DFT results

* ordered Hg$_{0.5}$Zn$_{0.5}$Se$_{0.5}$Te$_{0.5}$ (space group P3m1): DFT (PBEsol) elastic constant C$_{44}$ 14.46 GPa, Poisson's ratio (Voigt–Reuss–Hill average) 0.347, polycrystalline longitudinal sound velocity 3.200 km s⁻¹, polycrystalline transverse sound velocity 1.549 km s⁻¹, θ$_D$ from elastic constants 170.2 K
* scandium aluminum germanide (Sc$_3$Al$_4$Ge$_2$) (space group P$\bar{6}$2m): HSE06 hybrid DFT electronic DOS in a window of about ±0.2 eV centered on the Fermi energy 0.411 states/eV per atom
* ordered K$_{0.5}$Rb$_{0.5}$SrBi (space group P4mm): PBEsol+D3(BJ) (remark: doubtful: it includes the strain energy of another functional's geometry) mixing enthalpy with respect to P4/nmm RbSrBi and P4/nmm KSrBi 1.101 meV per atom
* Se2F (space group C2/m): PET-MAD-S 1.6+D3(BJ) (machine-learned potential) ΔE$_f$ -0.61 eV atom⁻¹